- monoclinic Y6AsP2S3 [No. 12]: r2SCAN colour CIELAB (L*) 43, colour CIELAB (a*) -11, colour CIELAB (b*) -20, colour CIELAB (C*) 23
- YScNi2Al4 [Amm2]: r2SCAN colour CIELAB (L*) 78, colour CIELAB (a*) -1, colour CIELAB (b*) 3, colour CIELAB (C*) 3
- orthorhombic bismuth [No. 63]: r2SCAN+rVV10 colour CIELAB (L*) 91, colour CIELAB (a*) 0.00, colour CIELAB (b*) 2, colour CIELAB (C*) 2
- tetragonal Rh4MgY2Ge3 [No. 115]: r2SCAN colour CIELAB (L*) 76, colour CIELAB (a*) -2, colour CIELAB (b*) -2, colour CIELAB (C*) 3
- rhombohedral Zr5C4N [No. 166]: r2SCAN colour CIELAB (L*) 70, colour CIELAB (a*) 0.00, colour CIELAB (b*) 4, colour CIELAB (C*) 4
- orthorhombic Ti2ZrO [No. 65]: r2SCAN colour CIELAB (L*) 80, colour CIELAB (a*) 0.00, colour CIELAB (b*) 2, colour CIELAB (C*) 3
- rhombohedral Pd2IrSc4 [No. 166]: r2SCAN colour CIELAB (L*) 74, colour CIELAB (a*) -1, colour CIELAB (b*) 7, colour CIELAB (C*) 7
- orthorhombic Zr3Sc [No. 25]: r2SCAN colour CIELAB (L*) 82, colour CIELAB (a*) -1, colour CIELAB (b*) 2, colour CIELAB (C*) 2
- rhombohedral AlZn [No. 166]: r2SCAN colour CIELAB (L*) 94, colour CIELAB (a*) 0.00, colour CIELAB (b*) -1, colour CIELAB (C*) 1
- orthorhombic GaCu4La [No. 65]: r2SCAN colour CIELAB (L*) 79, colour CIELAB (a*) 10, colour CIELAB (b*) 9, colour CIELAB (C*) 13
- cubic BiPt7 [No. 225]: r2SCAN colour CIELAB (L*) 81, colour CIELAB (a*) 2, colour CIELAB (b*) 1, colour CIELAB (C*) 2
- tetragonal AgNdAs2 [No. 129]: r2SCAN colour CIELAB (L*) 72, colour CIELAB (a*) 2, colour CIELAB (b*) 5, colour CIELAB (C*) 5
- monoclinic Ca2BaSi2 [No. 11]: r2SCAN colour CIELAB (L*) 74, colour CIELAB (a*) -3, colour CIELAB (b*) -2, colour CIELAB (C*) 4
- tetragonal Pt2Ca5Sb [No. 140]: r2SCAN colour CIELAB (L*) 65, colour CIELAB (a*) 3, colour CIELAB (b*) -4, colour CIELAB (C*) 5
- tetragonal Al2Ru2CaB [No. 123]: r2SCAN colour CIELAB (L*) 66, colour CIELAB (a*) 6, colour CIELAB (b*) -5, colour CIELAB (C*) 8
- orthorhombic ZnIr2B [No. 63]: r2SCAN colour CIELAB (L*) 75, colour CIELAB (a*) -4, colour CIELAB (b*) 2, colour CIELAB (C*) 4
- BaAg6Au6 [Immm]: r2SCAN colour CIELAB (L*) 88, colour CIELAB (a*) -2, colour CIELAB (b*) 16, colour CIELAB (C*) 16
- trigonal In2Ag2Mg [No. 164]: r2SCAN colour CIELAB (L*) 87, colour CIELAB (a*) -3, colour CIELAB (b*) -3, colour CIELAB (C*) 4
- hexagonal Al3NiCa3Ge2 [No. 189]: r2SCAN colour CIELAB (L*) 80, colour CIELAB (a*) -4, colour CIELAB (b*) 9, colour CIELAB (C*) 10
- tetragonal ZnPtNiHf [No. 119]: r2SCAN colour CIELAB (L*) 79, colour CIELAB (a*) 0.00, colour CIELAB (b*) 3, colour CIELAB (C*) 3
- cubic HgLi3 [No. 225]: r2SCAN colour CIELAB (L*) 96, colour CIELAB (a*) -2, colour CIELAB (b*) 5, colour CIELAB (C*) 6
- orthorhombic Cu2Y3 [No. 65]: r2SCAN colour CIELAB (L*) 77, colour CIELAB (a*) 1, colour CIELAB (b*) 7, colour CIELAB (C*) 7
- LaMgCu2Zn2 [P-3m1]: r2SCAN colour CIELAB (L*) 79, colour CIELAB (a*) 5, colour CIELAB (b*) 2, colour CIELAB (C*) 5
- Sc3Cu [Immm]: r2SCAN colour CIELAB (L*) 75, colour CIELAB (a*) -4, colour CIELAB (b*) 4, colour CIELAB (C*) 6